Calculated properties

[HSE06] IrCu3Al6 [P3m1], (11-20) surface, 6.2 Å film (remark: doubtful: it includes the strain energy of another functional's geometry): surface formation energy = 1.42 J m⁻²
[r2SCAN] Ag₉Cu [Pmmm]: density of electronic states g(E) within roughly 0.4 eV on either side of the Fermi level = 0.251 states/eV per atom
[r2SCAN] RbGd₂CuS₄ [Cmcm], substitutional lutetium impurity at the gadolinium site (LuGd), 12.5% Lu substitution: net spin magnetization integrated over the cell = 49 μB, highest spin moment of any atom = 6.989 μB
[MACE-MPA-0+D3(BJ) (machine-learned potential)] Mg3Al2SiO8 [Cm]: incompressibility = 161 GPa
[LDA] Ca₂RuNiGe₂ [P4̄m2], neutral germanium-on-ruthenium antisite defect (GeRu), periodic cell with 24 atoms: density of electronic states g(E) within roughly 0.4 eV on either side of the Fermi level = 0.592 states/eV per atom
[r2SCAN+SOC] Sc₄PtCu₂Ga [R3̄m], (101̄0) facet, thickness t = 4.0 Å: density of electronic states g(E) within roughly 0.2 eV on either side of the Fermi level = 0.994 states/eV per atom
[r2SCAN+D3(BJ)] ordered HfSe₀.₅Te₁.₅ [Pm]: formation energy from the elements = -1.12 eV per atom
[vdW-DF2] Mg₂Al₂Se₃Te₂ [P3̄m1], neutral magnesium-on-aluminum antisite defect (MgAl), 63-atom cell, μ_i = μ_i(pure element) (remark: doubtful: it includes the strain energy of another functional's geometry): E_f = 0.32 eV
[r2SCAN+D3(BJ)-ATM] ordered Rb₀.₄Na₀.₆Br [C2/m]: formation energy from the elements = -2.01 eV per atom
[N12] MgCrGaS₄ [Imma], substitutional antimony impurity at the sulfur site (SbS) (next to 1 Cr, 2 Ga and 1 Mg), 1 out of 16 (remark: doubtful: it includes the strain energy of another functional's geometry): energy of substitution = 2.78 eV
[MGGAC] CsCo₂P₂ [I4/mmm], (100) facet, thickness t = 7.3 Å: total magnetic moment per atom = 0.22 μB per atom
[WC] KAsF₆ (potassium hexafluoroarsenate) [R3̄m], (112̄0) facet, thickness t = 15.0 Å: IP = 9.45 eV
[r2SCAN] Sc₂GaAl₂N₅ [Imm2], neutral aluminum-on-scandium antisite defect (AlSc) (site 1 of 2), 50-atom cell, μ_i = μ_i(pure element): E_f = 0.29 eV
[GAM] BaPbTiSnO₆ [Pmmm]: volume per atom = 13.8 Å³/atom
[r2SCAN] Ir₄CuGa₃ [I4/mmm], (100) facet, thickness t = 8.5 Å: density of electronic states g(E) within roughly 0.2 eV on either side of the Fermi level = 0.516 states/eV per atom
[PBEsol] GdMn₂Si₂ [I4/mmm], (100) facet, thickness t = 5.8 Å: density of electronic states g(E) within roughly 0.2 eV on either side of the Fermi level = 0.928 states/eV per atom, spin polarization P close to the Fermi level = -28.16 %, highest spin moment of any atom = 6.876 μB